Computed values

r2SCAN run on HfPdPt2 (P4/mmm) finished: average interband ε₂ between 800 and 2500 nm = 6.7
r²SCAN+rVV10 run on monoclinic Na2LiPaSe4 (P2/m, no. 10) finished: ΔHf = -1.50 eV/atom
r2SCAN run on monoclinic NaSb(PO4)2 (C2/m, no. 12) finished: abs(CQ) for Sb = 49.5 MHz, maximum antimony nuclear quadrupole resonance (NQR) frequency = 14.8 MHz, main component Vzz of the EFG tensor at P = -5.82 ×10²¹ V/m², (Vxx − Vyy)/Vzz at the P site = 0.16
HSE06 run on tetragonal K2SrPuF8 (I-4m2, no. 119) finished: calculated band gap Eg = 3.92 eV
r²SCAN shifted to the HSE06 gap run on NaBaAgH4 (P3m1) finished: static index of refraction (electronic only) = 2.10, electronic contribution to the dielectric constant = 4.41, refractive index at 589 nm = 2.23, long-wavelength refractive-index anisotropy = 0.011, birefringence at 589 nm = 0.027, constringence = 11
r2SCAN run on orthorhombic CuAuIn2 (Amm2, no. 38) finished: main component Vzz of the EFG tensor at Cu = 3.59 ×10²¹ V/m², (Vxx − Vyy)/Vzz at the Cu site = 0.04, abs(CQ) for Cu = 19.1 MHz, maximum copper nuclear quadrupole resonance (NQR) frequency = 9.55 MHz
r²SCAN+U run on monoclinic SrCe3Ti4O12 (Pm, no. 6) finished: total magnetic moment per atom = 0.30 μ_B/atom
r2SCAN run on Zr2TiNi4Sb4 (Pm) finished: electronic density of states N(EF) with SO coupling = 0.40 per eV per atom